| Compound | Space group | Case | Theory | Result |
|---|---|---|---|---|
| Mn₂TlSbTe | I4mm | transition: Néel | r2SCAN fit to orders, Monte Carlo | antiferromagnetic ordering temperature T_N by total-energy mapping 371 K |
| CuOCN | R3m | - | r2SCAN+rVV10 | mean atomic volume 12.3 Å³ per atom |
| CsMnCl4 | R-3 | - | r2SCAN+U+rVV10 | mean atomic volume 28.8 Å³ per atom |
| PbBeMnO₄ | Pnma | - | r2SCAN+U | maximum atomic magnetic moment μ_max 2.62 μB; saturation magnetisation μ_0M_s 0.00 T; energy change from FM to the most stable non-FM ordering -1 meV per magnetic atom |